[r2SCAN] cubic strontium titanium trioxide (SrTiO₃) [Pm-3m, no. 221], cleavage along the (111) plane, cubic perovskite, one atomic plane's atoms partitioned between the two cleaved sides, outermost O on one side and Sr plus O on the other (remark: in r2SCAN the structure is unstable, or nearly so, even before it's strained; this cut was chosen for its relaxed work, and a flat one may break fewer bonds): traction (at a rigid opening of 0.15 Å) = 18.5 GPa, traction (at a rigid opening of 0.3 Å) = 29.3 GPa, traction (at a rigid opening of 0.45 Å) = 34.3 GPa, traction (at a rigid opening of 0.6 Å) = 35.2 GPa, traction (at a rigid opening of 0.8 Å) = 33.0 GPa, traction (at a rigid opening of 1.05 Å) = 27.9 GPa
[HSE06-D3(BJ)//r2SCAN+rVV10] clean (110) facet of GaAs, etch step *GaF + HF(g) → *GaF-F + H (on 1 As) (HF splitting its H-F bond; once the site has reacted with 1 HF), 1.35 nm² slab model (remark: its k-points omit Γ, so the gap may be too wide; the saddle covers only a later part of the step): computed gap of the thin slab with its surface states (at the transition state) = 2.08 eV
[ωB97M(2) with measured sublimation enthalpies] reaction Ru(dmpd)2(g) + 3 HCHO(g) → Ru(s) + 2 CH3CCH(g) + 4 C2H2(g) + 3 CO(g) + 6 H2(g), dmpd: 2,4-dimethylpentadienyl (remark: the same calculation in ωB97M-V missed its lab check): reaction enthalpy at 298 K = 12.60 eV
[r2SCAN+rVV10] clean NiAl(110) surface with an adsorbed Ti_4 cluster, most stable structure that is 3D or stands on the surface: shortest Ti-Ti distance within the cluster = 2.59 Å, shortest distance to a surface Ni atom = 2.43 Å, net Bader charge on the cluster = 1.93 e, net Hirshfeld spin moment on the cluster = 3.8 μB, adhesion energy against the free cluster frozen in this shape (positive if bound) = 8.93 eV
[rev-vdW-DF2] SiHI₂ adsorbate on Ni/Si-terminated NiSi(111) with a preadsorbed dmap density of 1.9 nm⁻², 1.54 nm² cell, dmap: 1-dimethylamino-2-propoxide (remark: this method missed its lab check on clean surfaces; an adsorbed state may be short-lived; the layer has a lower arrangement that the search missed; the clean surface's cell may differ in width): change in adsorption energy from the clean surface (positive if weaker) = 0.04 eV
[DD-PBE0 on HSE06 geometries] monoclinic indium gallium zinc oxide (InGaZnO₄) [P2/m, no. 10], Rh_Ga center, Ga and Zn ordered in rows, charge 0, spin 1, about Cs symmetry, nucleus: In with 6 O at 2.16 to 2.24 Å, 3.67 Å from the atom with the most spin (remark: the isotropic part lacks core polarization): isotropic ¹¹⁵In hyperfine coupling a = 2.31 MHz, axial ¹¹⁵In hyperfine coupling b (A∥ = a + 2b) = 0.45 MHz
[r2SCAN-D4/SMD//B3LYP-D4] Si-Cl bond cleavage in Si(SiH₃)₃-Cl (cluster model of halogen-etched Si) by aqueous OH⁻, microsolvated by 6 additional H2O, c(etchant) = 1 mol/L, direct path without an adduct (remark: this method missed its lab check): Gibbs energy of the reactant complex relative to the separated reactants (25 °C) = 27.5 kJ/mol, Gibbs energy of the product complex relative to the separated reactants (25 °C) = -76.9 kJ/mol
[r2SCAN+rVV10] InF₃ (01-12), ligand transfer F* + Ga(NMe2)3 → NMe2* + GaF(NMe2)2, which hands NMe2 to a top In atom (originally bonded to 6 F), A = 1.17 nm² per surface cell: zero-point correction to the adsorption energy before reaction = -0.01 eV